ScWO₄ [Cmmm, #65] was studied in r2SCAN+U, where its MFP above which phonons contribute half of κL at 300 K from the Boltzmann transport equation with r²SCAN+U equals 37.3 nm, its relative weight of four-phonon processes in the scattering of heat-conducting phonons at 300 K (r2SCAN+U Boltzmann transport) equals 5.2 % and its enhancement of lattice thermal conductivity by isotopic purification at 300 K (r2SCAN+U) equals 0.5 %. T′-lanthanum cuprate [I4/mmm, #139] was studied in r2SCAN+U, where its MFP above which phonons contribute half of κL at 300 K from the Boltzmann transport equation with r²SCAN+U equals 15.8 nm and its relative weight of four-phonon processes in the scattering of heat-conducting phonons at 300 K (r2SCAN+U Boltzmann transport) equals 6.0 %.